First-principles data

HSE06 hybrid DFT run on (010)-oriented cadmium telluride surface [Pbca, #61], 9.2 Å thin film finished: calculated band gap = 2.41 eV [experiment: bulk CdTe (phase not stated): band gap 1.5 eV (unstressed)]
SevenNet-0 (machine-learned potential) run on Y2CuGa [Fm-3m, #225] finished: lowest optical phonon at the zone centre (negative if imaginary) = 71.44 cm⁻¹
DFT (PBEsol) run on Sc2NiPtSe7 [Imma, #74] finished: formation energy = -0.85 eV/atom
DFT (PBEsol) run on ZnSnSiO5 [Amm2, #38], neutral Sn vacancy defect (VSn), vs. pure elements, 48 atoms/cell finished: formation energy = 8.65 eV
r2SCAN+D3(BJ)-ATM run on Ti2Mo2C3 [R-3m, #166], neutral Mo vacancy defect (VMo), simulation box of 28 atoms finished: density of states within about 0.4 eV of the Fermi level = 0.359 states/eV per atom
MACE-MPA-0 (machine-learned potential) run on (110)-oriented lead dioxide surface [C2/m, #12], 8.8 Å thin film finished: surface energy = 0.97 J/m2
rev-vdW-DF2 run on CrPtPd6 [P4/mmm, #123], Ag on the Pt site (AgPt), substitution level 1/4 finished: density of states within about 0.4 eV of the Fermi level = 1.383 states/eV per atom, spin polarisation near the Fermi level = 30.36 %, largest spin moment on one atom = 2.786 μB
HSE03 run on Co3Ni [R-3m], (11-20) surface, 6.1 Å film finished: work function = 4.20 eV